Calculated properties

r2SCAN+rVV10 run on Tl10Hg3Cl16 in I4/m, neutral Tl vacancy defect (VTl), 16i site at (0.13, 0.34, 0.41), Tl-rich conditions finished: unrelaxed formation energy = 3.10 eV, change of net moment = 1 μB
r²SCAN run on Zn3Sb4O6F6 in I-43m, neutral O vacancy, O-rich finished: unrelaxed formation energy = 4.15 eV, change of net moment = 0.0 μB
r2SCAN+rVV10 run on Ag2CdSnSe2S2 in Fmm2, neutral Se vacancy defect (VSe), selenium-rich environment finished: unrelaxed formation energy = 2.60 eV, change of net moment = 0.0 μB
r²SCAN run on cubic BaZrO3 in Pm-3m, neutral O vacancy defect (VO), oxygen-rich environment finished: unrelaxed formation energy = 7.04 eV, change of net moment = 0.0 μB